Calculated properties

Formula, System, Theory, Remark, Arrhenius Ea for molecular desorption at 250 °C [eV], Base-10 logarithm of the rate constant for desorption of the intact molecule in s⁻¹ at 150 °C, Base-10 logarithm of the rate constant for desorption of the intact molecule in s⁻¹ at 250 °C, Base-10 logarithm of the rate constant for desorption of the intact molecule in s⁻¹ at 350 °C
amorphous SiO2 with 4.1 OH/nm², "bis(ethylcyclopentadienyl)ruthenium adsorbed on a full inhibitor layer of tris(dimethylamino)(methyl)silane (bound by SiMe(NMe2)3 + H* → SiC5H15N2* + C2H7N; 1.4 per nm²), less one molecule per cell,, 1.45 nm² cell", transition-state theory on ωB97M-V//r²SCAN+rVV10, not checked against measurements; one patch of a glass that a learned potential made; the slab has a lower form; with estimated vibrations, 1.13, 4.7, 7.3, 9.1